DFT results

Within r²SCAN, a (11-20)-oriented surface of LiBC [P63/mmc, hexagonal] (5.5-Å-thick slab) is found to have a specific surface energy of 2.84 J/m^2. The (010) surface of In4AlN5 [Cm] (3.4 Å film) was studied in HISS (remark: doubtful: the cells may differ in a second way, such as a distortion that only some of them made, so their differences needn't come from the stated change), where its electron affinity (EA) equals 3.47 eV. Cu6PdPt5 [P2/m, monoclinic] was studied in HSE06, where its calculated energy gap equals 0.00 eV. A (10-10)-oriented surface of Cu2Ti [P6/mmm, hexagonal] (3.6-Å-thick slab) was studied in PBEsol, where its N(E) within ~0.2 eV of EF equals 1.344 states/eV per atom. The point defect Vac_P× (site 2 of 3) in Al5GaP3As3 [Pmm2, orthorhombic] (24-atom simulation cell) was studied in PBEsol, where its mean radial shift ⟨Δr⟩ of the defect's first neighbours (negative if inward) equals -0.116 angstrom and its maximum displacement of a host atom from its unrelaxed position equals 0.738 angstrom. Within PBEsol+SOC, the point defect Vac_Mg× (site 2 of 2) in BiAlMg2O6 [R3, rhombohedral] (40-atom simulation cell) is found to have a net magnetic moment of the simulation cell (spin only) of 2 μ_B, a largest atomic spin magnetic moment of 0.293 μ_B and a maximum absolute site-resolved orbital moment m_orb of 0.003 μ_B. CoPS [Pmn21, orthorhombic] was studied in r2SCAN+rVV10, where its enthalpy of formation equals -0.69 eV/atom. Within r²SCAN, the (0001) surface of Pt2NiCu9 [P-3m1] (6.3 Å film) is found to have an average nearest-neighbor distance ⟨dNN⟩ of 2.527 angstrom, a distance between the top and bottom atomic planes of the slab of 4.136 angstrom and a minimum interatomic distance of 2.521 angstrom. A (010)-oriented surface of ordered W0.5Mo0.5 [Amm2, orthorhombic] (4.4-Å-thick slab) was studied in AM05 (remark: doubtful: it includes the strain energy of another functional's geometry), where its specific surface energy equals 3.36 J/m^2. Au4Ti3 [I4/mmm, tetragonal] was studied in PET-OMat-S (machine-learned potential), where its B0 equals 142 GPa. Ni3TlO6 [C2/m, monoclinic] was studied in HSE06, where its N(E) within ~0.2 eV of EF equals 0.466 states/eV per atom. A (001) film of ZrGe3 (about 10 Å thick, with Hf for the outermost Zr) was studied in r²SCAN (remark: doubtful), where its N(E) within ~0.2 eV of EF equals 0.367 states/eV per atom.